As2Se3 [C2/m], interstitial zinc atom | r²SCAN+rVV10 | Bader charge of the Zn atom (defect charge +2): 0.86 e | Bader charge of the Zn atom (defect charge 0): 0.70 e
alpha-Si3N4 [P31c], zinc-for-silicon substitution, on the 6c site with 4 N neighbours at a mean 1.73 Å | r2SCAN meta-GGA (remark: this charge state isn't settled) | Bader charge of the Zn atom (defect charge -4): 1.18 e
ZnF2(110), top Zn atom (originally bonded to 5 F) carrying 2 py (py = pyridine), 1.65 nm² cell | r²SCAN+rVV10 (remark: a state may be metastable) | Bader charge of the Zn atom: 1.45 e | total Bader charge of the ligands: 0.26 e | outward displacement of the Zn atom: 1.01 Å | length of the Zn atom's shortest bond to the surface: 2.14 Å | number of the Zn atom's remaining bonds to the surface: 4
CaF2 [Fm-3m], zinc-for-calcium substitution | r2SCAN meta-GGA | Bader charge of the Zn atom (defect charge 0): 1.53 e | Bader charge of the Zn atom (defect charge -2): 0.19 e
2H-WS2, zinc-for-tungsten substitution | r²SCAN+rVV10 | Bader charge of the Zn atom (defect charge 0): 0.96 e | Bader charge of the Zn atom (defect charge -1): 0.98 e | Bader charge of the Zn atom (defect charge -2): 0.99 e
ZrO2 [Pca21], interstitial zinc atom | r2SCAN meta-GGA (remark: this charge state isn't settled) | Bader charge of the Zn atom (defect charge -1): 0.32 e | Bader charge of the Zn atom (defect charge -2): 0.03 e
α-quartz GeO2, zinc-for-germanium substitution | r2SCAN meta-GGA | Bader charge of the Zn atom (defect charge -2): 1.36 e
fluorinated wurtzite ZnO(10-10), with 11.9 F per nm², top Zn atom (originally bonded to 4 F and 1 O) carrying 2 py (py = pyridine), 1.34 nm² cell | r²SCAN+rVV10 (remark: the surface is metastable, as it has a lower form) | Bader charge of the Zn atom: 1.36 e | total Bader charge of the ligands: 0.34 e | outward displacement of the Zn atom: 1.33 Å | length of the Zn atom's shortest bond to the surface: 1.99 Å | number of the Zn atom's remaining bonds to the surface: 3
tetragonal PbTiO3 [P4mm], zinc-for-titanium substitution | r2SCAN meta-GGA | Bader charge of the Zn atom (defect charge -2): 1.35 e
ordered Hf0.5Zr0.5O2 [P21], interstitial zinc atom, an ordered alloy | r2SCAN meta-GGA (remark: this charge state isn't settled) | Bader charge of the Zn atom (defect charge -1): 0.28 e | Bader charge of the Zn atom (defect charge -2): -0.03 e
h-BN [P63/mmc], zinc-for-boron substitution | r²SCAN+rVV10 | Bader charge of the Zn atom (defect charge -1): 1.15 e
cubic GaAs, zinc-for-gallium substitution | r2SCAN meta-GGA | Bader charge of the Zn atom (defect charge -1): 0.57 e